* titanium tantalum silicide TiTaSi$_2$ (P4/mmm): DFT-PBEsol volume 16.3 Å³ per atom
* In$_2$Al$_2$AsSb$_3$ (Imm2), at 0.5 GPa: PET-OMat-S (machine-learned potential) volume 25.8 Å³ per atom